| formula | symmetry | system | method | remark | WF [eV] |
|---|---|---|---|---|---|
| Ag1 C2 Nb4 Sn1(11-20) surface | P-6m2, no. 187 | 7.9 Å film | r2SCAN meta-GGA | - | 3.7 |
| F6 Nb1 Pb1(001) surface | Fm-3m, no. 225 | 8.8 Å film | HSE06 hybrid DFT | - | 3.2 |
| ruthenium monoboride(100) surface | Immm, no. 71 | 4.3 Å film | r²SCAN+SOC | - | 4.6 |
| As4 Hf3 Ti1(11-20) surface | P3m1, no. 156 | 5.6 Å film | HSE06 hybrid DFT | - | 4.1 |
| Cu2 Ni1 Si1(100) surface | I-4m2, no. 119 | 3.6 Å film | r2SCAN meta-GGA | - | 4.4 |
| Gd1 Pt1 Si1 | - | thin film exposing the (110) face, about 7 Å thick, with Pd for the outermost Pt | r2SCAN meta-GGA | - | 3.8 |
| Bi1 Cu1 O3(100) surface | Pnma, no. 62 | 9.9 Å film | r2SCAN meta-GGA | - | 5.4 |
| La1 Ni2 Sc1 Si2(11-20) surface | P-3m1, no. 164 | 6.2 Å film | DFT (PBEsol) | - | 3.8 |
| Bi1 Ga3(10-10) surface | P6_3/mmc, no. 194 | 11.4 Å film | PBEsol+D3(BJ) | - | 4.1 |
| Ga1 Hf2 Zn2(110) surface | Cmmm, no. 65 | 8.0 Å film | r²SCAN+rVV10 | - | 3.9 |
| Ga1 Ir4 Sc5(110) surface | P4/mmm, no. 123 | 6.8 Å film | SG4 | - | 4.1 |
| Rh8 Sn1(001) surface | I4/mmm, no. 139 | 7.7 Å film | r²SCAN+D3(BJ) | - | 5.0 |
| Co1 Ti1(100) surface | Pnma, no. 62 | 5.2 Å film | optB88-vdW | - | 3.1 |
| Au1 Pd2 Pt1(11-20) surface | R-3m, no. 166 | 11.1 Å film | optB88-vdW | - | 5.3 |
| Mn1 Nb2 S6 | C2/m, no. 12 | freestanding sheet, 2 layers | rVV10 | not the ground state | 5.9 |
| Cu1 Eu1 Ga3(100) surface | I4mm, no. 107 | 4.2 Å film | HSE06 hybrid DFT | not the ground state | 4.1 |